crystal, symmetry, case, experimental value, method, remark, static dielectric constant ε0
HfSnS2Se2, "P3m1, No. 156", (0001) in-plane biaxial strain of +3%, -, PBE+D3(BJ), -, 26.6
Y2ScInN4, "C2/m, No. 12", +1.2% axial strain in the [001] direction, -, PBEsol, -, 51.6
CaZnCl4, "P2/m, No. 10", -, -, PBE+D3(BJ), -, 10.7
MgZnO2, "R-3m, No. 166", -2% axial strain in the [0001] direction, -, r2SCAN, -, 15.0
CsO, Immm, -, -, PBEsol, -, 7.7
CsLiH4SO5, "Cm, No. 8", "(001) biaxial strain, ε∥ = +3%, ε⊥ = 0", -, PBE, -, 7.7
rhombohedral lanthanum oxyfluoride, -, -, -, PBEsol, -, 14.3
rutile HfO2, P42/mnm, -, HfO2 (phase not stated): static permittivity 25 (bulk value), PBEsol, -, 26.1
ScGaAlN3, "P3m1, No. 156", -, -, PBEsol, -, 11.1
antifluorite sodium oxide, -, +1.2% axial strain in the [111] direction, unstrained Na2O (Fm-3m): static permittivity 15 (at 450 MHz), PBE, -, 7.7
CdZn2S2Se, "P3m1, No. 156", -, -, PBEsol, doubtful, 9.9
HfSe2, P21/c, -2% biaxial strain in the (100) plane, "unstrained HfSe2 (CdI2 type, P-3m1): static permittivity 38.2 (in the basal plane, 298 K, infrared reflectance)", r2SCAN, doubtful, 21.5